one Zn atom on free-standing monolayer 1H-MoTe2 with one Mo vacancy, where it lands, in a periodic sheet of 62 atoms by r2SCAN+rVV10 → highest occupied level relative to vacuum on the atom side -4.71 eV, LUMO energy referenced to vacuum at the atom-bearing face -4.24 eV